When rhombohedral ordered In0.2Al0.8 (R-3m) is calculated with r²SCAN, the computed Eg is 0.0 eV.
We ran r²SCAN on a (001)-oriented surface of tetragonal RbMnZnAs2 (P42/mmc) and found that its workfunction is 1.7 eV.